{"compound": "La-substituted wurtzite GaN (33.3% cation-site substitution)", "system": "fully relaxed Ga32La16N48 supercell, one special quasi-random structure", "method": "r²SCAN+rVV10", "remark": "not checked against measurements", "a-axis lattice constant [angstrom]": 3.431, "c-axis length [angstrom]": 5.520}
{"compound": "rutile TiO2 with 1 Al for Ti and 1 interstitial H in 8 formula units", "system": "lowest arrangement found, (110) film clamped to the lattice of SnO2, space group P1, the ideal rutile cell's axes a ≤ b", "method": "DFT-PBEsol", "remark": "not checked against measurements", "a-axis lattice constant [angstrom]": 4.551, "length of lattice vector b [angstrom]": 4.616, "cell length c [angstrom]": 3.211, "V/Z [Å3]": 33.65, "greatest deviation of any interaxial angle from 90° [degrees]": 3.9}
{"compound": "perovskite SrTiO3 with 1 Ti vacancy and 2 O vacancies in 8 formula units", "system": "lowest arrangement found, stress-free, space group P1, pseudocubic axes a ≤ b ≤ c", "method": "r²SCAN+rVV10", "remark": "not checked against measurements", "a-axis lattice constant [angstrom]": 3.870, "length of lattice vector b [angstrom]": 3.873, "cell length c [angstrom]": 3.944, "V/Z [Å3]": 59.10, "mean bridging-anion bond angle between neighbouring octahedra [degrees]": 168.9, "greatest deviation of any interaxial angle from 90° [degrees]": 0.5}
{"compound": "layered hexagonal (held flat) AlN with La on 8.33% of the cation sites", "system": "clamped to the wurtzite phase's (0001) plane at +3% biaxial strain, one quasi-random Al44La4N48 cell", "method": "DFT-r2SCAN", "remark": "not checked against measurements", "a-axis lattice constant [angstrom]": 3.279, "c-axis length [angstrom]": 4.507}